Compound, Space group, Theory, Remark, Result
trigonal Mn₈BeCa₇Te₈O₄₈(0001), P3, r²SCAN, may be polar, surface energy 1.1 J/m²
rhombohedral gallium aluminum oxide Ga₇AlO₁₂, R3̄, r²SCAN+rVV10, -, crystallographic density Dx 6.22 g/cc; formation energy with respect to competing phases 10 meV per atom; cohesive energy of the solid 5.25 eV atom⁻¹
monoclinic molybdenum platinum gallium nitride Mo₄PtGaN₂(001), P2/m, r²SCAN, -, Ead of H using r²SCAN -0.19 eV
Ti4CuAu3, Amm2, r²SCAN, -, theoretical electronic band gap 0.0 eV